First-principles data

HSE06 predicts that Rb$_2$CoO$_3$ (No. 64) has an electronic permittivity of 3.51, a refractive index of 1.87, a birefringence of 0.182, a reflectance below the gap of 0.092 and an electronic polarisability of 12.4 Å³ per formula unit. r2SCAN predicts that KNa$_2$BN$_2$ (No. 139) has a strongest infrared line of 1690 cm-1, a strongest infrared line's intensity of 1551 km/mol, a total infrared intensity of 2668 km/mol and a highest polar longitudinal frequency of 1766 cm-1. r²SCAN+rVV10 predicts that potassium lanthanum sulfide (No. 166) (calculated at 300 K) has a lattice thermal conductivity (a) of 5.2 W/(m K), a lattice thermal conductivity (b) of 5.2 W/(m K) and a lattice thermal conductivity (c) of 2.4 W/(m K). r²SCAN+U predicts that Li$_2$CrVO$_4$ (No. 12) (calculated at 600 K) has a lattice thermal conductivity of 5.0 W/(m K), an isotopically pure lattice thermal conductivity of 5.0 W/(m K), a lattice thermal conductivity in 100 nm grains of 4.4 W/(m K), a lattice thermal diffusivity of 1.1 mm²/s, an isochoric heat capacity of 4.33 MJ/(m³ K) and a heat capacity weighted anharmonic linewidth percent of frequency of 6.1. r2SCAN gives silver dichromate (No. 2) a mean longitudinal polar phonon of 25 meV. r2SCAN predicts that Sr2InGaO5 (Cmc21) (at 300 K) has a lattice thermal conductivity within one 100 nm grain (a) of 5.8 W/(m K), a lattice thermal conductivity within one 100 nm grain (b) of 2.4 W/(m K) and a lattice thermal conductivity within one 100 nm grain (c) of 2.4 W/(m K). r²SCAN + SOC gives CuVO$_4$ (No. 74) (remark: The undoped crystal's own electrons and holes change the coefficient by 10 μV/K or more up to 10¹⁹ per cm³ at 600 K and up to 10²⁰ at 900 K, and the second set's often at heavier doping and lower temperature too. Those values hang on the gap, and on giving electrons and holes the same relaxation time. r2SCAN usually makes a gap too narrow. HSE06 gives these bands a gap of 1.88 eV) a undoped conductivity over relaxation time (c, 300 K) of 8.8e-05 ×10¹⁸ per Ω m s, a undoped conductivity over relaxation time (c, 600 K) of 0.012 ×10¹⁸ per Ω m s and a undoped conductivity over relaxation time (c, 900 K) of 0.077 ×10¹⁸ per Ω m s. r²SCAN + SOC gives Na$_3$AgO$_2$ (No. 72) a undoped Seebeck coefficient (a, 900 K) of -640 μV/K, a undoped Seebeck coefficient (b, 900 K) of -863 μV/K and a undoped Seebeck coefficient (c, 900 K) of 295 μV/K.